- rhombohedral Zn3In2S6 (space group R3): r2SCAN+rVV10 with the gap of HSE06, with independent particles largest principal refractive index in the long-wavelength limit 2.35, single-oscillator energy E0 6.4 eV
- orthorhombic CaNbO3, (100)-oriented surface: DFT (r2SCAN) E_vac − EF 2.91 eV
- monoclinic SrZrSi2O7 (space group P2_1/c): hybrid DFT (HSE06) calculated band-gap energy 6.76 eV
- Ba4O3 (space group R-3m): r2SCAN with the coupling to phonons Sommerfeld coefficient γ (r2SCAN, SOC-corrected where applicable) 9.49 mJ/(mol K²)
- rhombohedral Nd2Mg7 (space group R-3m): r2SCAN+rVV10 D_calc 3.25 g cm⁻³, energy above the convex hull of competing phases 59 meV/atom, total DOS at the Fermi energy 0.80 per eV per atom
- rhombohedral CaBi2Te4 (space group R-3m): Boltzmann equation in r2SCAN+rVV10 fractional contribution of intermode tunnelling to κph at T = 300 K from the phonon Boltzmann equation in r2SCAN 4.60 %, lattice thermal conductivity along the least conductive direction at 300 K (BTE, r2SCAN) 0.84 W/(m·K), mean fractional phonon linewidth at T = 300 K from r²SCAN Boltzmann transport calculations 1.60 %, mean κ_lat at T = 300 K obtained by solving the phonon Boltzmann equation with r2SCAN force constants 2.13 W/(m·K)
- monoclinic SrMgCoN2 (space group C2/m): hybrid DFT (HSE06) calculated band-gap energy 1.90 eV
- La2PdAs2 (space group P63/mmc): DFT (r2SCAN) B0 86 GPa
- tetragonal CdSn2As2 (space group I4_1/amd): r2SCAN+rVV10 D_calc 5.61 g cm⁻³, energy above the convex hull of competing phases 58 meV/atom, E_coh 2.96 eV per atom, total DOS at the Fermi energy 0.21 per eV per atom
- cubic Y12MgNi6 (space group Im-3): DFT (r2SCAN) middle principal plasma frequency normalised by the highest 1, solar absorptivity of a planar surface 41 %, light transmittance τv of a layer of thickness 10 nm under daylight illumination 26 %, plasmonic quality factor −ε1/ε2 at 633 nm 0.04, R at 633 nm 51 %, polarization-dependent reflectance difference (633 nm) 0 points
- orthorhombic Li2BaMg10 (space group Fmmm): isotropic Eliashberg theory in r2SCAN Tc from the isotropic Eliashberg equations using r2SCAN with any SOC correction applied 0.2 K
- orthorhombic Ca3VN3 (space group Cmcm): DFT (r2SCAN) ΔEf -1.26 eV per atom